r2SCAN+rVV10 gives the removal of one surface atom as SiI(g) on initially bare Si(111), with adatoms and rest atoms (2×2), after adsorbing 1.3 I per nm² (1.53 nm² cell) (remark: not checked against measurements; a rebuilt layer, which a real surface needn't reach; an upper bound; its electronic state is in doubt) a removal energy (at the easiest site found, with any ligands taken from the surface) of 6.40 eV.

r2SCAN+rVV10 gives the removal of one surface atom as SiCl4(g) on initially bare 4H-SiC(11-20) after adsorption of 18.6 Cl per nm² (1.07 nm² surface cell) (remark: not checked against measurements; a rebuilt layer, which a real surface needn't reach; an upper bound) a removal energy (at the easiest site found, with any ligands taken from the surface) of -1.01 eV.

RPBE//r2SCAN+rVV10 predicts that the removal of one surface atom as GeI2(g) on Ge(100) slab with I surface coverage of 1.6 atoms per square nanometre, built from the bare p(2×2) surface with buckled dimers (1.28 nm² surface cell) (remark: not checked against measurements; an upper bound) has a removal energy (at the easiest site found, with any ligands taken from the surface) of 2.39 eV.

rev-vdW-DF2//r2SCAN+rVV10 gives the removal of one surface atom as GaF3(g) on GaN(0001), with three F for every four top Ga atoms, after replacing 1.0 N per nm² by 3 F each (1.05 nm² surface cell) (remark: not checked against measurements; a rebuilt layer, which a real surface needn't reach; an upper bound; the polar slab has an unscreened field) a removal energy (at the easiest site found, with any ligands taken from the surface) of 4.52 eV.